Computed values

According to LDA, the (110) surface of BeCdSe2 (I-42d) (6.0 Å film) has a computed band gap of 2.1 eV. At the r²SCAN level, the (100) facet of Hf2PtSi2 (P4/mbm) (film thickness 9.5 Å) shows a computed band gap of 0.0 eV. According to optPBE-vdW, the (101) facet of Cu2La2Mg (P4/mbm) (film thickness 5.2 Å) has a computed band gap of 0.0 eV. At the HSE level, the (010) facet of Ba5Bi2O2 (C2/m) (film thickness 5.5 Å) shows a computed band gap of 0.2 eV.